Calculated properties

Formula  Symmetry  Case  Functional  Computed band gap [eV]
CCuNO  Cmcm, No. 63  -  HSE06+D3(BJ)  3.18
Ca3GaO  Pm-3m  +1.6% biaxial strain in the (001) plane, other dimensions held  TM  0.00